Computed values

formula	symmetry	system	method	remark	heat of formation [eV per atom]
Ca2RhN2	I4/mmm, #139	-	DFT (LDA)	doubtful: it includes the strain energy of another functional's geometry	-0.81
ordered Mg0.25Hg0.25Zn0.5Se0.5S0.5	Cm, #8	-	SevenNet-l3i5 (machine-learned potential)	-	-0.73
Mn2Al5Cd7	C2, #5	-	DFT (r2SCAN)	-	0.11
ordered CdSe0.75Te0.25	Cm, #8	-	DFT (r2SCAN)	-	-0.69
Sc2Co2Zn	Immm	-	PET-OMat-S (machine-learned potential)	-	-0.36
Mg2LaZn2	I4/mmm, #139	-	r²SCAN+SOC	-	-0.26
V2MoS6	C2/m, #12	-	DFT (r2SCAN)	doubtful: it includes the strain energy of another functional's geometry	-0.93
Pd3Te	I-4, #82	-	MACE-MPA-0 (machine-learned potential)	-	-0.24
Pd6Cu6InSn2	C2/m, #12	-	WC	doubtful: it includes the strain energy of another functional's geometry	-0.25
LaYPdCu	F-43m	-	r²SCAN+SOC	doubtful: it includes the strain energy of another functional's geometry	-0.48
SrPtZn	P-6m2, #187	-	optB88-vdW	doubtful: it includes the strain energy of another functional's geometry	-0.78
Te2O3ClF	P1, #1	-	r²SCAN+D3(BJ)	-	-1.28
MgZn2S3	Cmc21, #36	-	MACE-MPA-0 (machine-learned potential)	-	-1.01
As3Se2SCl3	R3, #146	-	DFT (LDA)	-	-0.49
Sc2In3	P4/m, #83	-	DFT (LDA)	doubtful: it includes the strain energy of another functional's geometry	-0.48
TaMo3Se6Te2	P-6m2, #187	-	hybrid DFT (HSE06)	doubtful: it includes the strain energy of another functional's geometry	-0.61
Sc3PdAl3Si2	P-62m, #189	-	MS0	doubtful: it includes the strain energy of another functional's geometry	-0.81
Ti2VSe6	C2/m	-	optB88-vdW	doubtful: it includes the strain energy of another functional's geometry	-1.04
ScPd6Ga2	C2/m	-	hybrid DFT (HSE06)	doubtful: it includes the strain energy of another functional's geometry	-0.84
ordered In0.75Ga0.25Te	R-3m, #166	-	PET-MAD-S 1.6 (machine-learned potential)	-	-0.36
Rh4InSe8	F-43m, #216	-	MACE-MPA-0 (machine-learned potential)	-	-0.44
Hf4Cu4Ge2Si2BiSb3	Fmm2	-	DFT (LDA)	doubtful: it includes the strain energy of another functional's geometry	-0.25
Pd5Ag4Zn	P4/mmm	-	DFT-PBEsol	-	-0.16
Na2GeSe3	P21/c, #14	-	PET-OMat-S (machine-learned potential)	-	-0.77
Cu2SiTe3	Fdd2, #43	-	DFT (r2SCAN)	doubtful: it includes the strain energy of another functional's geometry	-0.11
ordered ZrTe2.5S0.5	Pm, #6	-	DFT (LDA)	-	-0.84
FrNa2Li2CuP2	C2/m, #12	-	BEEF-vdW	doubtful: it includes the strain energy of another functional's geometry	-0.40
Ni3AgSn2Bi	Cm, #8	-	r²SCAN+rVV10	doubtful: it includes the strain energy of another functional's geometry	0.01
TiMo2S6	Cm, #8	atomically thin sheet, 1-layer-thick film	r²SCAN+D3(BJ)	-	-1.05
La2Al2Ge	Cmcm	-	PET-OMat-S (machine-learned potential)	-	-0.65
ordered In0.5Al1.5NAs	P3m1, #156	-	vdW-DF3-opt2	doubtful: it includes the strain energy of another functional's geometry	-0.39
Fe5PtPdNi3	Amm2, #38	-	DFT (r2SCAN)	doubtful: it includes the strain energy of another functional's geometry	-0.14